Calculated properties

## tetragonal tungsten germanide (WGe$_2$) [I4/mmm]
PBEsol + spin-orbit coupling results
resistivity rise at 300 K: 0.36 % per K
resistivity at 77 K: 5.3 μΩ cm
resistivity of 8nm wire along best of three axes at 300 K: 36 μΩ cm
current weighted mean free path at 300 K: 8.1 nm
Drude lifetime at 300 K: 12 fs
electronic thermal conductivity by Wiedemann Franz at 300 K: 21 W/(m K)

## monoclinic hafnium vanadium oxide (HfVO$_4$) [P2/c], at 600 K
r2SCAN+U results
cubic forces at classical thermal displacements percent of harmonic: 18
four phonon percent of heat carrying phonons scattering: 8
tunnelling percent of conductivity: 16